Task: estimate the DFT-r2SCAN result for Cu$_2$Y$_2$Ge$_3$ (Cmcm).
Answer: electrical resistivity of a square nanowire 8 nm wide at 300 K (r2SCAN, with any SOC correction) 47.9 μΩ·cm, τ$_{Drude}$ (300 K, r2SCAN, SOC-corrected where applicable) 15.6 fs, electrical resistivity due to phonon scattering at 77 K in the Ziman approximation, using r2SCAN with any correction for spin-orbit interaction 5.89 μΩ·cm, ħω_p (r²SCAN) 2.95 eV, phonon-limited TCR at 300 K (r2SCAN, including any SOC correction) 0.360 % per K and resistivity anisotropy ρ$_{max}$/ρ$_{min}$ (r2SCAN, with any spin-orbit correction) 3.09

Task: estimate the DFT-r2SCAN result for Ag4Zn3 (I4/mmm).
Answer: electrical resistivity of a square nanowire 8 nm wide at 300 K (r2SCAN, with any SOC correction) 14.2 μΩ·cm, τ$_{Drude}$ (300 K, r2SCAN, SOC-corrected where applicable) 13.1 fs, electrical resistivity due to phonon scattering at 77 K in the Ziman approximation, using r2SCAN with any correction for spin-orbit interaction 1.00 μΩ·cm, unscreened free-carrier plasma energy (r2SCAN meta-GGA, any SOC correction included) 8.66 eV, phonon-limited TCR at 300 K (r2SCAN, including any SOC correction) 0.346 % per K and resistivity anisotropy ρ$_{max}$/ρ$_{min}$ (r2SCAN, with any spin-orbit correction) 1.20

Q: What does DFT-r2SCAN give for Mg4NiIn (P4/mmm) (spin-orbit: if heavy)?
A: The electrical resistivity of a square nanowire 8 nm wide at 300 K (r2SCAN, with any SOC correction) is 14.1 μΩ·cm.

Task: estimate the DFT-r2SCAN result for AlNb$_3$C$_2$ (P6$_3$/mmc).
Answer: electrical resistivity of a square nanowire 8 nm wide at 300 K (r2SCAN, with any SOC correction) 83.8 μΩ·cm, τ$_{Drude}$ (300 K, r2SCAN, SOC-corrected where applicable) 14.9 fs, electrical resistivity due to phonon scattering at 77 K in the Ziman approximation, using r2SCAN with any correction for spin-orbit interaction 5.21 μΩ·cm, unscreened free-carrier plasma energy (r2SCAN meta-GGA, any SOC correction included) 2.37 eV, phonon-limited TCR at 300 K (r2SCAN, including any SOC correction) 0.457 % per K and resistivity anisotropy ρ$_{max}$/ρ$_{min}$ (r2SCAN, with any spin-orbit correction) 1.62